First-principles data

cubic Al(100) deposited on cubic RbI(100) was studied in r2SCAN+rVV10 with HSE06 band edges (remark: this method failed a lab check: a barrier's change between two metals on one substrate), where its electron barrier equals 2.37 eV and its hole barrier equals 2.24 eV.

Within r2SCAN+rVV10 with HSE06 band edges, cubic Co<sub>2</sub>FeAl(111) deposited on trigonal La<sub>2</sub>O<sub>3</sub>(0001) (remark: this method failed a lab check: a barrier's change between two metals on one substrate) is found to have an electron barrier of 1.34 eV and a hole barrier of 3.94 eV.

Within r2SCAN+rVV10 with HSE06 band edges, Ru(0001) on top of Nb<sub>2</sub>O<sub>5</sub>(110) (B-type pentoxide type) is found to have an electron barrier of 0.969 eV.

Pbcn Mo2C(101) on P-62m CaAgP(0001) was studied in r2SCAN+rVV10 with HSE06 band edges (remark: this method failed a lab check: a barrier's change between two metals on one substrate), where its electron barrier equals -0.159 eV and its hole barrier equals 0.301 eV.